[HSE06 ΔSCF on r2SCAN+rVV10 geometries] hydroxylated (001) face of monoclinic-phase ZrO2 bearing 7.5 bridging OH groups per square nanometer, surface Zr atom (bonded to 6 O, and to N of the adsorbate; 1.0 Å below the adsorbate-free surface's top heavy atom) beside the adsorbed product of the step O-H* + Zr(NEtMe)4 → O-Zr(NEtMe)3* + HNEtMe, coverage 0.93 × 10¹⁴ cm⁻² (remark: its lab check passed, but had no case like this; the product may have lower forms; less sure for a transition metal in a compound): core-level Zr 3d5/2 binding-energy shift (relative to the substrate's own line) = -0.05 eV